ZnCdTe₂ in P-4m2 / HSEsol / threshold energy for strong absorption (10 per micrometer) 2.794 eV / reflectance R at λ = 589 nm 25.30 % / n(589 nm) 3.015 / extinction coefficient κ (λ = 589 nm) 0.153 / n(193 nm) 1.982 / extinction coefficient κ (λ = 193 nm) 2.379